With DFT (PBE), we obtain for YTaW4 (space group F-43m) a heat of formation of 0.10 eV per atom. With PBE0@PBE, we obtain for the (010) surface of Na2Te (space group Pnma) (9.6 Å film) a calculated band gap E$_g$ of 3.02 eV. Calculations on Ga$_{\mathrm{Mg}}$ (next to 1 Se and 3 Te) in CdMg$_3$SeTe$_3$ (space group Pmm2, orthorhombic) (1 in 12) with r2SCAN0 (remark: doubtful) yield a net spin magnetic moment per cell of 1 μ_B. Calculations on WHfMo2Se8 (space group No. 25) with SCAN (remark: doubtful: it includes the strain energy of another functional's geometry) yield an enthalpy of mixing ΔH$_{mix}$ from the Pmm2 end members WMo$_3$Se$_8$ and WHf$_3$Se$_8$ of 46.46 meV atom⁻¹. Calculations on a (110) film of ScSe (about 12 Å thick, with S for the outermost Se) with DFT (PBEsol) yield a density of states within about 0.2 eV of the Fermi energy of 0.562 states/eV per atom. Calculations on the (100) surface of InAl2SbAs2 (space group Imm2) (6.3 Å film) with DFT-LDA yield a surface energy per unit area of 0.76 J/m2. Calculations on Pb substituting for Sb (4-fold site) in LaPd2Sb2 (space group P4/nmm) (25% Pb) with WC yield a density of states within about 0.4 eV of the Fermi energy of 0.462 states/eV per atom. Calculations on TaNbC$_2$ (space group P$\bar{6}$m2, hexagonal) with DFT (PBEsol) yield a K$_0$ of 301 GPa. With DFT (PBEsol), we obtain for a HgZnSe$_2$(11$\bar{2}$0) slab (space group P3m1, trigonal) (8.3 Å film) a CBM depth below vacuum of 4.41 eV. Calculations on a (100) film of Ga$_4$AlP$_5$ (about 9 Å thick ({310} on the underlying cubic axes), with In for the outermost Ga) with PBE+D3 yield a valence band maximum below the vacuum level of 4.47 eV. With LAK, we obtain for the (001) surface of Ag2CO3 (space group P21/m) (15.0 Å film) a CBM depth below vacuum of 5.25 eV. With DFT-LDA, we obtain for Sn$_{\mathrm{Al}}$ (site 2 of 6) in Al$_3$PAs$_2$ (space group P3m1, trigonal) (1 in 18) an a of 3.958 Å, a c of 19.42 Å, an average distance from the dopant site to its 4 nearest neighbors of 2.616 Å and a volumetric strain based on volume per atom of 1.291 %. With r2SCAN meta-GGA, we obtain for Sc$_2$In$_3$AlN$_6$ (space group C2/m, monoclinic) an a of 5.568 Å, a length of lattice vector b of 9.622 Å, a c of 5.513 Å, a ρ$_{calc}$ of 6.518 g/cm³, a mean nearest-neighbour (NN) spacing of 2.185 Å and a lattice parameter β (conventional cell) of 109.8 °. With DFT (PBEsol), we obtain for the (10-10) surface of wurtzite SiGe (space group P63mc) (10.1 Å film, hydrogen-capped) (remark: doubtful) an E$_{surf}$ with the bulk solid and H$_2$ molecules as reference states of 0.254 J/m2. With DFT (PBE), we obtain for neutral V$_{\mathrm{As}}$ in InGaNAs (space group P3m1, trigonal) (36-atom cell) a density of states within about 0.4 eV of the Fermi energy of 0.094 states/eV per atom. Calculations on Ni$_4$AgCuSn$_2$ (space group P4/mmm, tetragonal) with DFT (PBE) yield a K$_0$ of 140 GPa. With DFT (PBEsol), we obtain for the (11-20) surface of B2PSb (space group P3m1) (6.9 Å film) (remark: doubtful: it includes the strain energy of another functional's geometry) a surface energy per unit area of 1.01 J/m2. Calculations on the (110) surface of NiW (space group P4/mmm) (9.4 Å film) with DFT (PBEsol) yield a WF of 4.49 eV. With rev-vdW-DF2, we obtain for Pt$_4$S$_4$Se$_3$Te (space group P1, triclinic) a density of states within about 0.4 eV of the Fermi energy of 0.221 states/eV per atom. Calculations on TiGeSi$_2$N$_4$O$_2$ (space group P1, triclinic) with HSE06 hybrid DFT (remark: doubtful: it includes the strain energy of another functional's geometry) yield an enthalpy of mixing ΔH$_{mix}$ from the P21 end members GeSiN$_2$O and TiSiN$_2$O of 13.67 meV atom⁻¹. With vdW-DF-cx, we obtain for the (11-20) surface of ScInO3 (space group R3c) (8.0 Å film) a CBM depth below vacuum of 4.01 eV. Calculations on neutral V$_{\mathrm{Ni}}$ in CeNiAs (space group P6$_3$/mmc, hexagonal) (24-atom cell) with DFT (PBEsol) (remark: doubtful) yield a density of states within about 0.4 eV of the Fermi energy of 1.775 states/eV per atom and a spin polarization ratio near the Fermi energy of 57.02 %. With DFT (PBEsol), we obtain for a HfWO$_4$(101) slab (space group P4/mmm, tetragonal) (11.4 Å film) a mean nearest-neighbour (NN) spacing of 2.071 Å, a z$_{max}$ − z$_{min}$ of the slab's atomic positions of 10.37 Å and a closest atom–atom distance of 1.946 Å. With r2SCAN meta-GGA, we obtain for neutral V$_{\mathrm{Ir}}$ in IrPt$_3$Si$_4$ (space group Pm, monoclinic) (32-atom cell) a density of states within about 0.4 eV of the Fermi energy of 0.193 states/eV per atom.